First-principles data

According to r²SCAN+rVV10, hydroxylated α-Al2O3(1-102), with 4.1 terminal OH and 4.1 bridging OH per nm², after replacing 5.8 OH per nm² by F (surface unit cell of 1.22 nm²) (remark: a rebuilt layer, which a real surface needn't reach; from a provisional projection; the starting surface has a lower form) has a mean F-Al ICOHP for added F bonded to 2 Al of -5.01 eV and a mean F-Al bond order (ICOBI) for added F bonded to 2 Al of 0.37.